Simulation summary

[r2SCAN+rVV10] OH/H-terminated GaN(10-10) (one OH on each surface Ga, one H on each surface N), band of the O-H stretch of weakly hydrogen-bonded OH bonded to Ga (6 modes per cell), 1.0 nm² cell: mean length of the stretching bonds = 0.968 Å, Cartesian force constant between the bond's two atoms (along the bond) = 47.6 eV/Å², hydrogen-bond length from H to O = 2.38 Å
[r2SCAN+rVV10] ZrO2:Ca (Pca2₁, 3.12% cation-site substitution, 1.56% of O sites vacant for charge balance), (001) film at +2% biaxial strain, one quasi-random Zr31CaO63 cell, uniform polarization reversal with the polar and spacer layers swapping roles (remark: this method missed its lab check; the path passes a structure below both polar states; real films switch at far lower fields): intrinsic coercive field from the path's steepest slope (forward) = 23.4 MV/cm, intrinsic coercive field from the path's steepest slope (backward) = 14.4 MV/cm
[transition-state theory on HSE06-D3(BJ)//r2SCAN+rVV10 with a ωB97M-V cluster correction] amorphous SiO2 with 4.1 OH per nm², reaction O-H* + SiH(NMe2)3 → O-Si(NMe2)3* + H2 (first ligand exchange), 1.45 nm² cell (remark: r2SCAN+rVV10 missed its lab check on barriers; one patch of a glass that a learned potential made): log10 of the rate constant of crossing the barrier in s⁻¹ (from the adsorbed state, 100 °C) = -10.6, log10 of the rate constant of crossing the barrier in s⁻¹ (from the adsorbed state, 200 °C) = -5.5, log10 of the rate constant of crossing the barrier in s⁻¹ (from the adsorbed state, 300 °C) = -2.2, log10 of the rate constant of crossing the barrier in s⁻¹ (from the adsorbed state, 400 °C) = 0.2
[PBE0-D3(BJ)] gas-phase reaction BH2(OH) → BH + H2O (remark: not checked against measurements): reaction enthalpy at 298 K = 505.4 kJ/mol, reaction entropy at 298 K and 1 bar = 130 J/(mol K)
[rev-vdW-DF2] HMe-amd adsorbed on Rh(111), HMe-amd: N,N'-dimethylacetamidine: shortest bond from adsorbate N to surface Rh = 2.06 Å, shortest bond from adsorbate C to surface Rh = 2.06 Å, longest C-N bond length within the adsorbate = 1.51 Å, C-C bond length within the adsorbate = 1.52 Å
[DFT (r2SCAN)] low-density a-InGaZnO4 model with ρ = 5.24 g·cm⁻³, O atom (bonded to 2 In and 1 Ga; 3.72 Å from the defect) at interstitial H (charge -1; as H on metal; nearest metals In at 1.8 Å, In at 1.9 Å, Zn at 2.6 Å, Ga at 2.8 Å and In at 3.4 Å) (remark: such values missed their lab check; a learned potential made the glass; usually not the lowest form at this charge; includes a lasting rearrangement of the glass): quadrupole coupling C_Q of ¹⁷O = 5.37 MHz, field-gradient asymmetry η = 0.39
[PBE0-D3(BJ)//ωB97X-D3(BJ)] gas-phase dissociative ionization e⁻ + SnEtCl → SnEt⁺ + Cl + 2 e⁻ (remark: not checked against measurements): thermochemical threshold energy at 0 K = 10.68 eV
[optB88-vdW//rev-vdW-DF2] bond-breaking step that turns adsorbed AlClF2 into adsorbed AlClF plus fluorine adatom on Al/Ni-terminated NiAl(110) (remark: this method puts whole depositions too far uphill): reaction energy (each species adsorbed separately) = 0.69 eV
[DFT (PBEsol)] lithium- and scandium-codoped wurtzite ZnO, with 16.7% and 16.7% of cation sites occupied, respectively, stress-free, one quasi-random Zn32Li8Sc8O48 cell, single domain (remark: not checked against measurements): elastic constant C11 = 164 GPa, elastic constant C12 = 103 GPa, elastic constant C13 = 89 GPa, elastic constant C33 = 117 GPa, elastic constant C44 = 40 GPa
[hybrid DFT (HSE06)] beta-silicon nitride (space group P6_3/m), Cd_Si, in its lowest form at each charge (remark: the spin is unsure; the supercell may bias an open shell's anisotropy; not checked against measurements): change in formation energy at a hydrostatic volume change of -1.5% (charge 0) = 377 meV, change in formation energy at a hydrostatic volume change of +1.5% (charge 0) = -375 meV, change in formation energy at -2% biaxial strain in the (001) plane (charge 0) = 725 meV, change in formation energy at +2% biaxial strain in the (001) plane (charge 0) = -803 meV, change in formation energy at -1% strain under uniaxial stress along [100] in the most favourable orientation (charge 0) = 20 meV, change in formation energy at +1% strain under uniaxial stress along [100] in the most favourable orientation (charge 0) = -203 meV
[harmonic transition-state theory on optB88-vdW//rev-vdW-DF2] ligand dissociation Mo((CH3)3CN)Cl2* → MoCl2* + (CH3)3CN* on the (110) facet of Mo (remark: the same calculation in rev-vdW-DF2 missed its lab check on barriers; a bond is so stretched that an adsorbate may be little more than its pieces): log10 of the forward rate constant in s⁻¹ (200 °C) = 7.2, log10 of the forward rate constant in s⁻¹ (300 °C) = 8.1, log10 of the forward rate constant in s⁻¹ (400 °C) = 8.8
[r2SCAN+rVV10//rev-vdW-DF2] H2 adsorbed on Co/Si-terminated CoSi(100) (remark: the same calculation in rev-vdW-DF2 missed its lab check on binding energies; the slab's lower magnetic state isn't used): harmonic free energy of adsorption at 10 Pa (200 °C) = 0.17 eV, harmonic free energy of adsorption at 10 Pa (300 °C) = 0.37 eV, harmonic free energy of adsorption at 10 Pa (400 °C) = 0.57 eV
[r2SCAN+rVV10] zero-bias junction of w-AlN(0001) with Ti-terminated TiN(111) on both sides, 10 cation planes thick, rock-salt TiN strained to fit the film, abrupt single-domain model (remark: not checked against measurements): out-of-plane polarization in the film's middle as a share of the bulk's = 101 %
[rev-vdW-DF2//r2SCAN+rVV10] amorphous Al2O3 film surface with an areal OH density of 7.2/nm², reaction [C2H3O2]* + MoOCl4 → Cl* + [C2H3O2]MoOCl3* at a full inhibitor layer of acetic acid (bound by AcOH + OH* → C2H3O2* + H2O; 5.4 per nm²), 1.11 nm² cell (remark: not checked against measurements; an unconfirmed saddle; one patch of a glass that a learned potential made; other bonds change too; the reference layer relaxed to a lower form; the slab has a lower form): transition-state energy (relative to the separated reactants) = 1.31 eV, activation barrier (from the adsorbed state) = 2.00 eV
[PBE0-D3(BJ)] gaseous SnMe3Br: Sn-C distance (centre to ligand) = 2.136 Å, Sn-Br distance (centre to ligand) = 2.509 Å, intrinsic atomic orbital charge on the central Sn = 1.18 e, Bader charge on the central Sn = 1.64 e
[RPBE-D3//r2SCAN+rVV10] SiMe2(NMe2)2 adsorbed on bare α-MoO3(010), coverage 0.77 per nm², reacted: split into SiC5H15N2 (on Mo and O) and CH3O (with O from the surface, unbound), 1 Si-C bond opened (remark: not checked against measurements; other products may be lower): reactive adsorption energy from the gas (negative if exothermic) = -0.65 eV
[HSE06 on r2SCAN geometries] In-Ga-O in the amorphous phase (In:Ga at. ratio 1:2), O atom (neighbours Ga at 1.87 Å (which has 4 O), Ga at 1.88 Å (3 O), In at 2.24 Å (5 O); 3.18 Å from the defect) at an O vacancy (charge +1; the missing O was bonded to 2 In and 1 Ga; nearest metals Ga at 1.9 Å, In at 2.1 Å, In at 2.4 Å, Ga at 3.0 Å and Ga at 3.4 Å) (remark: not checked against measurements; a learned potential made the glass; this form is never the stable one in HSE06): isotropic ¹⁷O hyperfine coupling = -33.7 MHz, principal ¹⁷O hyperfine value (smallest in size) = -21.8 MHz, principal ¹⁷O hyperfine value (middle in size) = -22.2 MHz, principal ¹⁷O hyperfine value (largest in size) = -57.2 MHz
[ωB97X-D3(BJ)] gaseous IrCp(CO)⁻, doublet, anion of: carbonyl(cyclopentadienyl)iridium: shortest Ir-C distance (center to ligand) = 1.801 Å, longest Ir-C distance (center to ligand) = 2.330 Å, C-Ir-Cp angle = 153 degrees
[DFT (r2SCAN)] zinc blende SiGe, H_i-H_i complex, an ordered alloy, charge 0, C2v symmetry, atom: the other of the defect's two H, with 1 H as neighbours: on-site force constant (stiffest axis, with all other atoms held) = 28.9 eV/Å², on-site force constant (middle axis, with all other atoms held) = 0.95 eV/Å², on-site force constant (softest axis, with all other atoms held) = 0.72 eV/Å², harmonic zero-point energy with H less that with D = 53 meV
[ωB97M-V//ωB97X-D3(BJ)] the gas-phase dissociative ionization e⁻ + CoOBr → CoBr + O⁺ + 2 e⁻ (remark: not checked against measurements; unsure, as CCSD(T) disagrees): thermochemical threshold energy at 0 K = 17.58 eV
[rev-vdW-DF2] Al(CH3)Cl adsorbed on the Ni(111) surface (remark: this method missed its lab check; some starts fell apart, so it may be short-lived): formation energy (against Al(s), CH4(g), HCl(g) and H2(g)) = -2.12 eV
[ωB97M-V/SMD//B3LYP-D4] HCl + Ge(OH)(GeH3)3 reaction yielding H2O + GeCl(GeH3)3 in water, undissociated molecules at 1 mol/L in pure water, no explicit solvent (remark: checked against only a few measurements): Gibbs energy of reaction at 25 °C = -61.2 kJ/mol, electronic energy of reaction = -77.3 kJ/mol
[DFT (r2SCAN)] Mo6TlSe8 (space group R-3), r2SCAN structure: product ρλ of resistivity and mean free path (constant mean free path, along a) = 51.8 ×10⁻¹⁶ Ω m², product ρλ of resistivity and mean free path (constant mean free path, along c) = 43.0 ×10⁻¹⁶ Ω m², product ρλ of resistivity and mean free path (constant mean free path, from the conductivity's mean over directions) = 48.5 ×10⁻¹⁶ Ω m²
[transition-state theory on rev-vdW-DF2//r2SCAN+rVV10] TiN(100) (clean surface), tetrakis(dimethylamido)hafnium adsorbed on a full inhibitor layer of butanal (bound by butanal → C4H7O* + ½ H2; 5.6 per nm²), less one molecule per cell,, 1.78 nm² cell (remark: not checked against measurements; with estimated vibrations): log10 of the rate constant of molecular desorption in s⁻¹ (150 °C) = 12.6
[detailed balance with unit sticking on RPBE//rev-vdW-DF2] adsorbed cyclo[CH(SiH3)CHCHCHCH] on the Si-terminated PtSi(011) surface (axes b < a < c) (remark: the same calculation in rev-vdW-DF2 missed its lab check on binding energies): log10 of the desorption rate constant in s⁻¹ (200 °C) = 9.1, log10 of the desorption rate constant in s⁻¹ (300 °C) = 10.7, log10 of the desorption rate constant in s⁻¹ (400 °C) = 11.8
[ωB97X-D3(BJ)] gaseous Ge(NMe2)⁺, singlet, cation of: (dimethylamido)germanium: Ge-N distance = 1.750 Å
[B2GP-PLYP-D3(BJ)//ωB97X-D3(BJ)] SiF + SiH3O dissociation channel of the isolated SiF(OSiH3) molecule (remark: not checked against measurements): bond dissociation energy at 0 K = 5.72 eV
[r2SCAN ΔSCF on HSE06 geometries] amorphous SiO2 on amorphous InGaZnO4, Si atom (bonded to 3 O at 1.64 to 1.68 Å and 1 N at 1.69 Å; bonded to the added N; at the interface) at an O vacancy with added N (charge -1; 0.9 Å into the amorphous InGaZnO4 from the interface) in a stack (remark: atoms' shifts narrowly missed their lab check; one small model of the interface; the frozen core made Si's shifts 12% too large in test molecules): core-level Si 2p binding-energy shift (relative to the same atom without the defect) = -1.01 eV
[hybrid DFT (HSE06)] monoclinic ZrO2 (space group P21/c), Cl on O's site next to a vacancy of O, charge -2, spin 1/2, on the O site with 4 Zr at a mean 2.21 Å and the O site with 3 Zr at a mean 2.09 Å, about C1 symmetry, nucleus: Zr with 7 O at 2.05 to 2.40 Å, 5.65 Å from the atom with the most spin (remark: hardly checked against measurements for such a metal; much of the isotropic part may be the PAW potential's error; the isotropic part is numerically unsure by about 3 MHz; the orbital term is left out, and may be large; the isotropic part lacks core polarization): isotropic ⁹¹Zr hyperfine coupling a = -13.2 MHz
[DFT (r2SCAN)] silicon (space group Fd-3m), ordered alloy with Pb on 1 of 16 Si sites, neutral Si15Pb cell of symmetry F-43m, in shear on (111) along [11-2], other stresses relaxed: strain energy (at 1.4% shear strain) = 0.7 meV/atom, strain energy (at 3.5% shear strain) = 4.3 meV/atom, strain energy (at 7% shear strain) = 16.4 meV/atom, strain energy (at 10.5% shear strain) = 35.2 meV/atom, strain energy (at 14% shear strain) = 59.3 meV/atom, strain energy (at 17.5% shear strain) = 87.3 meV/atom
[transition-state theory on HSE06-D3(BJ)//r2SCAN+rVV10] 4H-SiC(0001), with one H on each top Si atom, reaction Si-H* + HfCl4 → Si-HfCl3* + HCl (ligand exchange on a hydrogen-ended surface), 0.98 nm² cell (remark: not checked against measurements; on the hexagonally stacked one of this polytype's two terraces): log10 of the rate of crossing the barrier in s⁻¹ (from the gas at 1 Torr, per free site, 100 °C) = -27.3, log10 of the rate of crossing the barrier in s⁻¹ (from the gas at 1 Torr, per free site, 200 °C) = -21.3, log10 of the rate of crossing the barrier in s⁻¹ (from the gas at 1 Torr, per free site, 300 °C) = -17.3, log10 of the rate of crossing the barrier in s⁻¹ (from the gas at 1 Torr, per free site, 400 °C) = -14.5, log10 of the rate constant of crossing the barrier in s⁻¹ (from the adsorbed state, 100 °C) = -22.2, log10 of the rate constant of crossing the barrier in s⁻¹ (from the adsorbed state, 200 °C) = -14.9
[DFT (r2SCAN)] amorphous mixed oxide of indium, gallium and zinc in the atomic proportions 5:1:3, In atom (neighbours O at 2.09, 2.10, 2.18, 2.27, 2.33 and 2.40 Å; nearest metal Zn at 3.08 Å), defect-free, quenched sample 4 (remark: not checked against measurements; a learned potential made the glass): initial-state In 1s binding-energy shift (relative to its element's mean in the defect-free film) = -0.23 eV